Simulation summary

hydroxylated α-Al2O3(0001) slab carrying 15.3 bridging OH groups per square nanometer of surface, O atom (in C4H10AlO3; bonded to H, O and Al; donating an H bond to O) of the adsorbed product of the step O-AlEt2* + O3 → O-AlEt(CH2CH2-OOOH)* (earlier: AlEt3 monomer binds at O-H and loses Et as C2H6), adsorption density 0.73 nm⁻² / PBEsol ΔSCF on r2SCAN+rVV10 geometries (remark: not checked against measurements; the product may have lower forms; less sure, as electrons probably drifted into a level that the hole pulls down) / O 1s BE shift (reference: O attached to O in O3 vapor) -4.13 eV
a-InGaZnO (In:Ga:Zn = 2:3:1), O atom (neighbours Ga at 1.89 Å (which has 4 O), Ga at 1.93 Å (5 O), In at 2.23 Å (6 O), In at 2.51 Å (5 O); 3.37 Å from the defect) at an O vacancy holding one H (charge +1; as H on metal; the missing O was bonded to 1 In, 1 Ga and 2 Zn; nearest metals Zn at 1.9 Å, Zn at 2.0 Å, Ga at 2.1 Å, In at 2.4 Å and In at 3.3 Å) / LAK ΔSCF on r2SCAN geometries (remark: not checked against measurements; a learned potential made the glass; without the cell's charged background, about 0.2 eV higher per unit of positive charge) / ΔBE(O 1s) relative to the O mean in the defect-free film 0.46 eV
amorphous InGaZnO4 with an amorphous Al2O3 overlayer, O atom (bonded to 3 Al at 1.75 to 1.84 Å; 3.0 Å from the defect's centre; 2.8 Å into the amorphous Al2O3 from the interface) at an O vacancy with 2 N in place of 2 O beside it (charge +6; 0.1 Å into the amorphous Al2O3 from the interface) in a stack / PBEsol ΔSCF on HSE06 geometries (remark: atoms' shifts narrowly missed their lab check; one small model of the interface; includes a wider rearrangement of the stack; an unsure alignment; atoms move off their sites) / ΔE_B(O 1s) relative to the same atom in the defect-free system 2.12 eV / O 1s core-level shift in the initial-state approximation, with respect to the same atom in the absence of the defect 2.11 eV / O 1s ΔBE, final-state part (with defect minus without, same atom) 0.01 eV
a-InGaZnO (In:Ga:Zn = 2:2:1), hydroxyl's O at interstitial H (charge +1) / r2SCAN ΔSCF (remark: a learned potential made the glass; without the cell's charged background, about 0.2 eV higher per unit of positive charge; some sites include a lasting rearrangement of the glass) / average O 1s binding energy shift of the 4 O atoms coordinated by 3 In, with respect to the O average in the defect-free film 1.07 eV
amorphous In2O3, O atom (neighbours In at 2.14 Å (which has 6 O), In at 2.16 Å (6 O), In at 2.16 Å (6 O), In at 2.20 Å (6 O)), defect-free, quenched sample 5 / HSE06 ΔSCF on r2SCAN geometries (remark: not checked against measurements; a learned potential made the glass) / ΔBE(O 1s) relative to the O mean in the defect-free film 0.43 eV
(101)-oriented α-cristobalite SiO2 with surface concentrations of 2.4 × 10¹⁴ OSi(CH3)3/cm² and 2.4 × 10¹⁴ OH/cm², O atom (in a molecule with no bond to the surface; bonded to H and C; donating an H bond to O) of intact adsorbed CF3COOH, adsorption density 0.61 nm⁻² / r2SCAN ΔSCF on r2SCAN+rVV10 geometries (remark: not checked against measurements; one of several forms of this termination; at best metastable, as a reacted form is lower) / ΔBE(O 1s) vs. O bonded to H and C in CF3COOH(g) -2.09 eV / initial-state effect on the oxygen 1s binding-energy shift with respect to O bound to H and C in gas-phase CF3COOH -0.78 eV / final-state contribution to the O 1s core-level shift vs. gas-phase CF3COOH O bonded to H and C -1.31 eV
amorphous Ga-Zn oxide (Ga:Zn = 1:1), O atom (neighbours Ga at 1.87 Å (which has 4 O), Ga at 1.88 Å (4 O), Ga at 2.03 Å (3 O); 2.61 Å from the defect) at an O vacancy holding one H (charge -1; as H on metal; the missing O was bonded to 2 Ga and 1 Zn; nearest metals Ga at 1.7 Å, Ga at 2.0 Å, Zn at 2.2 Å, Ga at 3.6 Å and Ga at 3.6 Å) / r2SCAN ΔSCF (remark: not checked against measurements; a learned potential made the glass; metals trap two of the electrons; without the cell's charged background, about 0.2 eV higher per unit of positive charge) / ΔBE(O 1s) relative to the O mean in the defect-free film -0.13 eV
amorphous In-Ga-Zn oxide (In:Ga:Zn = 1:3:2), O atom (neighbours Ga at 1.89 Å (which has 5 O), Zn at 1.99 Å (4 O), Zn at 1.99 Å (4 O), Zn at 2.00 Å (4 O)), defect-free, quenched sample 8 / LAK ΔSCF on r2SCAN geometries (remark: not checked against measurements; a learned potential made the glass) / ΔBE(O 1s) relative to the O mean in the defect-free film -0.24 eV
a-GaZnO (Ga:Zn = 2:1), O atom (neighbours Ga at 1.86 Å (which has 4 O), Ga at 1.89 Å (4 O), Ga at 2.00 Å (4 O); 2.58 Å from the defect) at an O vacancy holding one H (charge +1; as H on metal; the missing O was bonded to 2 Ga and 1 Zn; nearest metals Ga at 1.7 Å, Zn at 1.8 Å, Ga at 3.0 Å, Zn at 3.3 Å and Ga at 3.5 Å) / LAK ΔSCF on r2SCAN geometries (remark: not checked against measurements; a learned potential made the glass; without the cell's charged background, about 0.2 eV higher per unit of positive charge) / ΔBE(O 1s) relative to the O mean in the defect-free film 0.19 eV
hafnium zirconium oxide HfZrO4 (Pc), substitutional tungsten on the hafnium site complexed with substitutional aluminum on the hafnium site (WHf–AlHf), polar orthorhombic phase, Hf and Zr in alternate (001) planes, charge +1, atom: O with 1 Al at 2.05 Å, 2 Zr at 2.17 to 2.43 Å and 1 W at 2.19 Å, 2.1 Å from the defect / PBEsol ΔSCF on r2SCAN geometries (remark: such values missed their lab check) / ΔE_B(O 1s) relative to the same site in the perfect lattice -0.03 eV / ΔE_B(O 1s) relative to the perfect-crystal O site average 0.20 eV
HfO2/SiO2 dielectric stack on the (001) surface of Si0.75Ge0.25 constrained in plane to the Si lattice constant, O atom (bonded to 1 Si at 1.60 Å and 1 Hf at 1.93 Å with an angle of 130°; 2.8 Å from the defect's centre; 2.4 Å into the amorphous SiO2 from the SiO2/HfO2 interface nearest the channel's lower face) at interstitial H (charge -1; 2.0 Å into the amorphous SiO2 from the Si0.75Ge0.25/SiO2 interface at the channel's lower face) in a stack / PBEsol ΔSCF on HSE06 geometries (remark: atoms' shifts narrowly missed their lab check; one small model of the interface; the alloy is an ordered stand-in; atoms move off their sites) / O 1s core-level shift relative to the mean binding energy inside the defect-free amorphous SiO2 on the channel's upper face -1.76 eV / initial-state effect on the O 1s core-level shift relative to the mean O 1s line of pristine amorphous SiO2 on the channel's upper face -1.23 eV / screening part of the O 1s core-level binding-energy shift vs. the average line in defect-free a-SiO2 on the channel's upper face -0.53 eV
alpha-BeO, substitutional lithium on the beryllium site complexed with substitutional boron on the beryllium site (LiBe–BBe), charge 0, atom: O with 1 B at 1.45 Å, 2 Be at 1.66 to 1.67 Å and 1 Li at 1.86 Å, 1.4 Å from the defect / HSE06 ΔSCF on r2SCAN geometries (remark: such values missed their lab check) / E_B(O 1s) − E_B(O 1s, perfect crystal) 0.41 eV
amorphous Ga-Zn oxide (Ga:Zn = 1:5), O atom (of those within 4 Å) whose 1s level changes most at an O vacancy (charge 0) / r2SCAN ΔSCF (remark: not checked against measurements; a learned potential made the glass; some sites include a lasting rearrangement of the glass) / mean O 1s core-level binding-energy shift over 28 sites (relative to the O mean in the defect-free film) -0.16 eV / O 1s binding energy minus its mean over O atoms in the defect-free film, lowest of 28 sites -0.84 eV / highest O 1s core-level shift among 28 sites, relative to the mean O 1s binding energy of the defect-free film 0.60 eV / intersite spread in the chemical shift of the O 1s photoelectron binding energy (1σ, 28 sites) 0.34 eV / chemical shift of the O 1s binding energy with respect to its average in the defect-free film, averaged over the 8 O atoms bound to 1 Ga and 2 Zn -0.28 eV / chemical shift of the O 1s binding energy with respect to its average in the defect-free film, averaged over the 6 O atoms bound to 1 Ga and 3 Zn 0.21 eV
amorphous HfO2 on amorphous In3GaZn2O8, O atom (bonded to 2 Hf at 2.03 to 2.04 Å and 1 Zn at 2.07 Å; 2.4 Å from the defect's centre; 1.5 Å into the amorphous HfO2 from the interface) at an O vacancy with added NH (charge 0; 0.1 Å into the amorphous In3GaZn2O8 from the interface) in a stack / HSE06 ΔSCF (remark: atoms' shifts narrowly missed their lab check; one small model of the interface; a lower structure may be missing) / ΔE_B(O 1s) relative to the same atom in the defect-free system -0.06 eV
NH2- and NH-covered beta-phase Si3N4(0001) (6.0 and 6.0 per nm², respectively), O atom (in a molecule with no bond to the surface; bonded to H and C; accepting an H bond from N, donating an H bond to N) of intact adsorbed BuOH, adsorption density 0.67 nm⁻² / r2SCAN ΔSCF on r2SCAN+rVV10 geometries (remark: not checked against measurements) / core-level O 1s binding-energy shift (relative to O bonded to H and C in gaseous BuOH) -2.52 eV / initial-state part of the O 1s shift (relative to O bonded to H and C in gaseous BuOH) -0.96 eV / final-state (screening) part of the O 1s shift (relative to O bonded to H and C in gaseous BuOH) -1.56 eV
amorphous In-Ga oxide (In:Ga = 1:2), O atom (neighbours Ga at 1.80 Å (which has 4 O), Ga at 1.98 Å (5 O), In at 2.29 Å (6 O); 2.59 Å from the defect) at an O vacancy holding one H (charge +1; as H on metal; the missing O was bonded to 1 In and 3 Ga; nearest metals Ga at 1.9 Å, Ga at 1.9 Å, Ga at 2.4 Å, In at 2.7 Å and Ga at 3.2 Å) / HSE06 ΔSCF on r2SCAN geometries (remark: not checked against measurements; a learned potential made the glass; without the cell's charged background, about 0.2 eV higher per unit of positive charge) / ΔBE(O 1s) relative to the O mean in the defect-free film 0.12 eV